Simulation summary

## 4H-SiC(0001), with one H on each top Si atom, after adsorbing 2.0 HF per nm², reaction HF(g) → HF(surface, split or whole), 0.98 nm² cell
rev-vdW-DF2//r2SCAN+rVV10 results
remark: r2SCAN+rVV10 missed its lab check on metals; a rebuilt layer, which a real surface needn't reach; on the hexagonally stacked one of this polytype's two terraces
mean ΔE_rxn from zero up to this coverage: -0.84 eV
avg. reaction energy, initial coverage 1.0 nm⁻², final coverage as stated: -1.72 eV

## electron-impact ion-pair formation from gas-phase VO2(OH) yielding VO2⁺ and OH⁻
B2GP-PLYP-D3(BJ)//ωB97X-D3(BJ) results
remark: not checked against measurements
thermochemical threshold at 0 K: 11.08 eV

## MgO in Fm-3m, vacancy of Mg, charge +2, spin 2, about D4h symmetry, nucleus: Mg with 6 O at 2.07 to 2.14 Å, 2.14 Å from the atom with the most spin, mean of 8 alike
HSE06 results
remark: HSE06, which gave the structure, may spread the hole too far
e²qQ/h for ²⁵Mg: 2.70 MHz
quadrupole asymmetry parameter: 0.08
Voronoi spin population of the atom: -0.007 electrons
s-projected spin magnetization within the atom's PAW sphere: -0.001 electrons
p-projected spin magnetization within the atom's PAW sphere: -0.002 electrons
atomic d spin population ρd (PAW sphere): -0.001 electrons

## H-covered Si(001)-2×1, strained by +3.0% in its plane, reaction Ge2H6(g) + H* → GeH3* + GeH4(g) (exchange with a surface group; the molecule's Ge atom gives one of its own H atoms to the leaving group, and takes the surface's) at a surface Si atom, 2.51 nm² cell
r2SCAN+rVV10 results
ZPE correction to the activation barrier, relative to the adsorbed state: -0.09 eV
zero-point correction to ETS, with the separated reactants as the zero of energy: -0.07 eV
zero-point energy correction to the adsorption energy before reaction: 0.02 eV
zero-point correction to ΔE_rxn, from the separated reactants to the separated products: -0.02 eV

## amorphous SiO2 with 4.1 OH per nm², surface O atom (bonded to Si, and to Hf of the adsorbate; 0.1 Å below the adsorbate-free surface's top heavy atom) beside the adsorbed product of the step O-H* + O-Hf(OMe)3* → (O)2Hf(OMe)2* + MeOH (earlier: Hf(OMe)4 monomer binds at O-H and loses OMe as MeOH), coverage 0.69 per nm²
r2SCAN ΔSCF on r2SCAN+rVV10 geometries results
remark: its lab check passed, but had no case like this; one small patch, and a learned potential made the glass; the surface is metastable, as it has a lower form; the product may have lower forms
O 1s BE (vs. E_vac of the adsorbate-free surface, one-point calibration to experiment): 537.10 eV
O 1s binding energy shift relative to the substrate peak: -1.10 eV
O 1s core-level shift excluding final-state screening, relative to the same line of the substrate: -0.71 eV
O 1s core-level shift from the substrate line (final-state part only): -0.39 eV

## bare Ru(0001), reaction Hf(NMe2)4 → C8H23HfN4* + H* (by C-H scission; Hf(NMe2)4 = tetrakis(dimethylamido)hafnium) at a full inhibitor layer of methanethiol (bound by MeSH → CH3S* + ½ H2; 6.3 per nm²), 1.57 nm² cell, gas at 10 Pa
transition-state theory on rev-vdW-DF2//r2SCAN+rVV10 results
remark: not checked against measurements; assumes that the H is carried off; with estimated vibrations
log10 of the net rate per site in s⁻¹ at 150 °C, ignoring competing reactions: -23.1
log10 of the net rate per site in s⁻¹ at 250 °C, ignoring competing reactions: -20.0
log10 of the net rate per site in s⁻¹ at 350 °C, ignoring competing reactions: -17.8

## cubic Cu in Fm-3m, no. 225, freestanding 1.24-nm-thick (111)-oriented thin film, slab of 6 atomic layers, ordered F adlayer (9 atoms/nm²) on the top surface
RPBE on rescaled r2SCAN geometries results
DOS(EF) normalised by the number of atoms in the conductor: 0.326 states/(eV atom)

## interstitial Cl in amorphous InGaZnO4 of low density (4.75 g/cm³), at a site where it rests at charge -1 as a chloride ion, with Cl bonded to Zn at 2.25 Å, Zn at 2.67 Å, Fermi level at the conduction band minimum, against ½Cl2
r²SCAN results
remark: a learned potential made the glass; not checked against measurements; one site in one model
ΔEf (charge -1): -2.29 eV

## neutral N atom interacting with a neutral Hg atom in vacuum, classical trajectories on the repulsive branch of the lowest potential curve found, at the stated c.m. energy
scalar-relativistic MP2 results
remark: not checked against measurements
MTCS at 100 eV: 2.98 Å²
MTCS at 300 eV: 1.80 Å²
MTCS at 1000 eV: 0.927 Å²
MTCS at 3000 eV: 0.440 Å²

## alpha-AlF3 (01-12), 5-fold coordinated site, ligand transfer F* + AlCl3 → Cl* + AlFCl2, which hands Cl to a top Al atom (originally bonded to 5 F), 1.92 nm² surface cell
RPBE//r2SCAN+rVV10 results
remark: not checked against measurements; the ligand ends on another atom
ΔE_rxn (separated reactants → separated products): 0.20 eV

## the gas-phase dissociative ionization e⁻ + TiH2 → TiH + H⁺ + 2 e⁻
ωB97M-V//ωB97X-D3(BJ) results
remark: not checked against measurements
thermochemical threshold at 0 K: 16.20 eV

## monoclinic HfO2 in P21/c, no. 14, hafnium–oxygen divacancy (V_Hf–V_O), charge -3, spin 1/2, on the O site with 3 Hf at a mean 2.08 Å, about C1 symmetry, nucleus: O with 3 Hf at 2.05 to 2.11 Å, 2.11 Å from the atom with the most spin
r2SCAN on HSE06 geometries results
remark: in a test radical the isotropic part was over 25% off the all-electron value
¹⁷O Fermi contact term: -11.6 MHz
anisotropic part b of the ¹⁷O hyperfine interaction (A∥ = a_iso + 2b): -3.95 MHz

## gas-phase ion-pair formation e⁻ + SiMeCl2 → SiMeCl⁺ + Cl⁻ + e⁻
B2GP-PLYP-D3(BJ)//ωB97X-D3(BJ) results
remark: not checked against measurements
thermochemical threshold at 0 K: 8.32 eV

## CuAu-I ordered In0.5Ga0.5As in P-4m2, no. 115, Ir at the Ga position (Ir_Ga), total magnetization (μB): 0 for q = +2, 1 for q = +1
HSE06 results
remark: such values missed their lab check
energy released on relaxing charge state +2 from the equilibrium geometry of charge state +1 to its own: 0.15 eV
Huang–Rhys factor in charge state +2, starting from the geometry of charge state +1: 13
effective vibrational energy ħΩ of the charge +2 state along the +2/+1 configuration coordinate: 11 meV
energy released on relaxing charge state +1 from the equilibrium geometry of charge state +2 to its own: 0.16 eV
Huang–Rhys factor in charge state +1, starting from the geometry of charge state +2: 13
effective vibrational energy ħΩ of the charge +1 state along the +2/+1 configuration coordinate: 12 meV

## NiCl2(10-14) with one added NiCl2 unit, reaction Ni(py)2* + 2 Cl* → NiCl2(py)2(g) (py = pyridine) at the added Ni atom (originally bonded to 4 Cl), 1.44 nm² surface cell
r2SCAN+rVV10 results
remark: not checked against measurements; a structure isn't fully relaxed; another spin state is close in energy
ΔE_des of the etch product: 1.98 eV

## cubic ZrN, N vacancy (V_N)
PBEsol results
remark: not checked against measurements
relaxation volume: 0.3 Å3
strain derivative of the formation energy under tensile biaxial strain in the (001) plane: -7 meV/%
formation energy change per unit tensile strain under [100] uniaxial stress: -3 meV/%